1. 5-layer MoS2 slab with the stacking sequence AbA-BcB-AbA-BaB-AbA, sites lettered from the bottom, anions in capitals: optB86b-vdW (remark: not checked against measurements) a (fixed at the monolayer value) 3.161 Å, binding energy per pair of adjacent layers 25.29 meV/Å^2, electrostatic potential step Δφ across the slab (vacuum above minus below) -0.1 mV, out-of-plane polarization P_2D (positive upward) -0.001 pC/m
2. thermal ALD of Mo3Si on Si-terminated Mo3Si(110) using MoOCl4 and then SiH3CH3, doses: 10 Pa for 2 s then 100 Pa for 10 s, with 5 s purges: a mean-field microkinetic model on r2SCAN+rVV10//rev-vdW-DF2 (worse than guessing on published processes) (remark: this model missed its lab check; some by-products' volatility is assumed; saturation is unsure, as dense layers rebuild the surface; self-limited growth, off the film's composition, with solid C favoured; the amount may depend on the film's assumed reach) net Mo deposition per ALD cycle at 400 °C 1.0 atoms/nm², net Si deposition per ALD cycle at 400 °C 2.0 atoms/nm²
3. [SnF4]2− in water, seesaw, singlet: B3LYP-D4/C-PCM with no outer waters ZPE 12.1 kJ/mol, tin coordination number (CN) 4
4. GaEt3 adsorbed on bare Co(0001), coverage 1.19 per nm², reacted: split into GaC4H10 (on Co) and C2H5 (on Co), 1 Ga-C bond opened: r2SCAN+rVV10 (remark: this method missed its lab check; other products may be lower) energy of reactive adsorption from the gas phase, negative for exothermic adsorption -2.33 eV